First-principles data

Within SevenNet-l3i5 (machine-learned potential), the tantalum niobium vanadium phosphide TaNbV2P4 (Cm) is found to have an atomic volume of 14.9 Å3/atom.
Sn2Ge2C (Cm) was studied in MACE-MPA-0 (machine-learned potential) (remark: doubtful: it relaxed to a cell whose proportions differ from the given one's by over 8%), where its atomic volume equals 21.8 Å3/atom.